* LaMg3As3 (space group R-3): r²SCAN+rVV10 m_h (∥ ab) 1.1 m_e, effective mass of holes in the c direction 0.21 m_e